Within DFT-r2SCAN, FeOTe [Cmmm] is found to have a formation energy of -0.76 eV per atom. Ta2Co3Ga [P63/mmc, hexagonal] was studied in DFT-r2SCAN, where its magnetic moment equals 1.04 μB per atom. Within DFT-r2SCAN, DyWB4 [Pbam, orthorhombic] is found to have a volume of 10.6 Å³ per atom. PrMn2O5 [Pbam] was studied in r2SCAN+U, where its mean Bader basin volume (Pr) equals 16.2 Å³, its mean Bader basin volume (Mn) equals 8.0 Å³ and its mean Bader basin volume (O) equals 12.5 Å³.